Computed values

* BaTiO3 (Cmm2, #35), neutral native Ti interstitial, under +2.4% of biaxial strain in the (110) plane, 30-atom cell: HSE06 hybrid DFT (remark: doubtful: the moment doesn't fit the electron count, so bands are partly filled on this k-mesh) calculated widest DOS gap near the Fermi level E_F 2.390 eV, calculated HOMO-LUMO gap 0.000 eV, total spin moment per cell 3.5 μB, highest spin moment of any atom 0.996 μB; vs measured: undoped BaTiO3 (perovskite, P4mm): band gap 3.3 eV (approximate)
* Ba3Hf2SnO9 (P4/mmm, #123), Sr atom occupying a Ba lattice site (site 2 of 2), 1 in 6: DFT (PBEsol) substitutional energy 0.24 eV